crystal, symmetry, case, functional, remark, workfunction [eV], expt.
Mn₃Ir (101̄0), "P6₃/mmc, #194", film thickness 13.3 Å, DFT-LDA, doubtful, 5.15, -
hcp Ru, P63/mmc, "(10-10) surface, 7.1 Å film", GGA-PBE, -, 4.81, "work function 4.6 eV (single crystal, (10-10) face, recommended from several methods)"
Li (001), "Fm3̄m, #225", film thickness 8.6 Å, GGA-PBE, -, 3.08, Li (Im-3m): work function 3 eV
LuBa₂Cu₃O₆ (101), "P4/mmm, #123", film thickness 7.2 Å, r2SCAN+D4, -, 3.27, -
LaPd2Sb2, P4/nmm, "(100) surface, 6.9 Å film", r2SCAN meta-GGA, -, 4.10, -
Co2NiSi6, I4/mmm, "(100) surface, 5.7 Å film", GGA-PBE, -, 4.86, -
MoSi2-type AlAu₂ (001), -, film thickness 13.1 Å, r2SCAN meta-GGA, -, 4.79, -
CrSi, P213, "(001) surface, 11.4 Å film", PBE+rVV10L, doubtful, 4.46, CrSi (P213): work function 3.47 eV (298 K)
FeCo2, -, "(001) film, about 8 Å thick ({0001} on the underlying hexagonal axes), with Ru for the outermost Fe", r2SCAN meta-GGA, -, 5.19, -
TiRuSi (001), "Pnma, #62", film thickness 7.2 Å, GGA-PBE, -, 3.63, -
RhCo, P-6m2, "(11-20) surface, 7.9 Å film", DFT-LDA, -, 4.45, -
WMo, Cmme, "(110) surface, 5.1 Å film", PBE+rVV10L, -, 4.34, -
Ta₂MoCo (110), "Fm3̄m, #225", film thickness 8.9 Å, GGA-PBE, -, 4.58, -
L10 AuCu (110), -, film thickness 16.0 Å, r2SCAN meta-GGA, -, 4.90, -
TiNbN2, P-6m2, "(11-20) surface, 5.8 Å film", r2SCAN meta-GGA, -, 4.05, -
CaF2-type CoSi₂ (111), -, film thickness 12.4 Å, GGA-PBE, -, 5.02, CoSi2 (Fm-3m): work function 4.4 eV (approximate mid-value of reported values)
WMoGe₂Si₂ (100), "C2/m, #12", film thickness 4.0 Å, GGA-PBE, -, 4.46, -
Ti₂HfCN₂ (110), "I4/mmm, #139", film thickness 6.6 Å, revPBE, -, 2.71, -
TaNbC₂, -, "slab model of the (101̄0) surface, ~8 Å thick, outermost C replaced by Ge", GGA-PBEsol, -, 5.07, -
YCI, -, "neutral Va_I in a sheet, 24-atom supercell", GGA-PBEsol, doubtful, 4.55, -
Ta2CN, Imm2, "(100) surface, 6.0 Å film", PW91, -, 3.93, -
Li₃Ag (0001), "P6₃/mmc, #194", film thickness 11.6 Å, GGA-PBEsol, -, 3.48, -
WSTe, -, "Sb substituting for Te in a sheet, 25% Sb", GGA-PBE, doubtful, 5.46, -
Hf₂ZrC₃ (101̄0), "P3̄m1, #164", film thickness 11.3 Å, WC, -, 3.54, -
Bi3Se4, -, "Te substituting for Se (6-fold site) in a sheet, 1 in 16", r2SCAN meta-GGA, -, 4.58, -
AgInSn (010), "Amm2, #38", film thickness 8.7 Å, GGA-PBE, -, 4.15, -
TaWC (112̄0), "P3m1, #156", film thickness 4.6 Å, GGA-PBEsol, -, 3.89, -
RhPt (101), "P4/mmm, #123", film thickness 15.8 Å, r2SCAN+SOC, -, 5.43, -
WN, P63mc, "(10-10) surface, 7.6 Å film", GGA-PBE, -, 4.33, WN (phase not stated): work function 5 eV (capacitor top electrode material)
TaS₂, -, 2D sheet, GGA-PBE, -, 5.97, -
ZrTa₂C₃ (101̄0), "P3̄m1, #164", film thickness 11.0 Å, r2SCAN meta-GGA, -, 4.49, -
NbW₂Mo (010), "Cmm2, #35", film thickness 9.0 Å, GGA-PBEsol, -, 4.70, -